Simulation summary

Formula, Symmetry, System, Functional, Theoretical VBM–CBM gap [eV]
Au6Cu5In, -, "(001) film, around 13 Å thick, {110} surface in the parent cubic setting", DFT-PBEsol, 0.00
ScIn2GaN4, C2/m, -, HSEsol, 1.92